Calculated properties

crystal & system & functional & remark & O K-edge NEXAFS centroid shift scatter (1σ, N = 24 sites) [eV] & O K-edge absorption centroid shift relative to the same atom without the defect, averaged over the 4 sites coordinated by 1 Ga and 3 Zn [eV] & shift of the O K-edge absorption centroid relative to the same atom without the defect, mean over the 5 sites bonded to 1 In, 1 Ga and 1 Zn [eV] & ΔE$_{centroid}$(O K-edge), defect minus pristine at the same atom, mean of 4 sites bonded to 4 Zn [eV] \\
\hline
amorphous In-Ga-Zn oxide (In:Ga:Zn = 1:1:4) & O atom (of those within 4 Å) whose 1s level changes most at an O vacancy (charge +2) & LAK with a full core hole on r2SCAN geometries & such values missed their lab check; a learned potential made the glass; some sites include a lasting rearrangement of the glass & 0.26 & -0.26 & -0.03 & -0.05 \\